First-principles data

With binary-encounter-Bethe (BEB) theory on Hartree-Fock orbitals with an ωB97M-V threshold, we obtain for gaseous MnO2 (name: manganese dioxide) (remark: not checked against measurements; its ionization threshold is unsure; Hartree-Fock's electronic state may differ from DFT's) a Maxwellian EII rate coefficient at kT_e = 2 eV of 5.4e-17 m³/s, a Maxwellian EII rate coefficient at kT_e = 3 eV of 5.5e-16 m³/s, a Maxwellian EII rate coefficient at kT_e = 5 eV of 4.4e-15 m³/s and a Maxwellian EII rate coefficient at kT_e = 10 eV of 2.8e-14 m³/s.

Calculations on gaseous Mo(CO)2(PH3) (name: dicarbonyl(phosphine)molybdenum) with binary-encounter-Bethe (BEB) theory on Hartree-Fock orbitals with an ωB97M-V threshold (remark: not checked against measurements; Hartree-Fock's electronic state may differ from DFT's) yield a Maxwellian EII rate coefficient at kT_e = 2 eV of 1.6e-15 m³/s, a Maxwellian EII rate coefficient at kT_e = 3 eV of 8e-15 m³/s, a Maxwellian EII rate coefficient at kT_e = 5 eV of 3.5e-14 m³/s and a Maxwellian EII rate coefficient at kT_e = 10 eV of 1.4e-13 m³/s.

Calculations on gaseous Ge(SH)4 (name: tetrakis(sulfanyl)germane) with binary-encounter-Bethe (BEB) theory on Hartree-Fock orbitals with an ωB97M-V threshold (remark: not checked against measurements) yield a Maxwellian EII rate coefficient at kT_e = 2 eV of 5.8e-16 m³/s, a Maxwellian EII rate coefficient at kT_e = 3 eV of 4.7e-15 m³/s, a Maxwellian EII rate coefficient at kT_e = 5 eV of 2.9e-14 m³/s and a Maxwellian EII rate coefficient at kT_e = 10 eV of 1.4e-13 m³/s.

Calculations on gaseous SbO(OH) (name: hydroxooxoantimony) with binary-encounter-Bethe (BEB) theory on Hartree-Fock orbitals with an ωB97M-V threshold (remark: not checked against measurements) yield a Maxwellian EII rate coefficient at kT_e = 2 eV of 1.5e-16 m³/s, a Maxwellian EII rate coefficient at kT_e = 3 eV of 1.3e-15 m³/s, a Maxwellian EII rate coefficient at kT_e = 5 eV of 8.9e-15 m³/s and a Maxwellian EII rate coefficient at kT_e = 10 eV of 4.7e-14 m³/s.

With binary-encounter-Bethe (BEB) theory on Hartree-Fock orbitals with an ωB97M-V threshold, we obtain for gaseous SiH3(NEtMe) (name: (ethylmethylamino)silane) (remark: not checked against measurements) a Maxwellian EII rate coefficient at kT_e = 2 eV of 3.9e-16 m³/s, a Maxwellian EII rate coefficient at kT_e = 3 eV of 2.8e-15 m³/s, a Maxwellian EII rate coefficient at kT_e = 5 eV of 1.8e-14 m³/s and a Maxwellian EII rate coefficient at kT_e = 10 eV of 9.7e-14 m³/s.

With binary-encounter-Bethe (BEB) theory on Hartree-Fock orbitals with an ωB97M-V threshold, we obtain for gaseous IrCp(CO)(PH3) (name: carbonyl(cyclopentadienyl)(phosphine)iridium) (remark: not checked against measurements; Hartree-Fock's electronic state may differ from DFT's) a Maxwellian EII rate coefficient at kT_e = 2 eV of 1.3e-15 m³/s, a Maxwellian EII rate coefficient at kT_e = 3 eV of 7.5e-15 m³/s, a Maxwellian EII rate coefficient at kT_e = 5 eV of 3.8e-14 m³/s and a Maxwellian EII rate coefficient at kT_e = 10 eV of 1.7e-13 m³/s.

With binary-encounter-Bethe (BEB) theory on Hartree-Fock orbitals with an ωB97M-V threshold, we obtain for gaseous BF2I (name: difluoroiodoborane) (remark: not checked against measurements) a Maxwellian EII rate coefficient at kT_e = 2 eV of 2.3e-16 m³/s, a Maxwellian EII rate coefficient at kT_e = 3 eV of 1.8e-15 m³/s, a Maxwellian EII rate coefficient at kT_e = 5 eV of 1.1e-14 m³/s and a Maxwellian EII rate coefficient at kT_e = 10 eV of 5.6e-14 m³/s.

With binary-encounter-Bethe (BEB) theory on Hartree-Fock orbitals with an ωB97M-V threshold, we obtain for gaseous nHexNH2 (name: hexylamine) (remark: not checked against measurements) a Maxwellian EII rate coefficient at kT_e = 2 eV of 3e-16 m³/s, a Maxwellian EII rate coefficient at kT_e = 3 eV of 2.7e-15 m³/s, a Maxwellian EII rate coefficient at kT_e = 5 eV of 2e-14 m³/s and a Maxwellian EII rate coefficient at kT_e = 10 eV of 1.2e-13 m³/s.